{"compound": "gaseous SeF⁻", "system": "singlet, anion of: selenium monofluoride", "method": "ωB97X-D3(BJ)", "Se-F distance [Å]": 1.847}
{"compound": "gaseous SeF4⁻", "system": "doublet, anion of: selenium tetrafluoride", "method": "ωB97X-D3(BJ)", "Se-F distance (center to ligand) [Å]": 1.875, "smallest F-Se-F angle [degrees]": 89, "largest F-Se-F angle [degrees]": 163}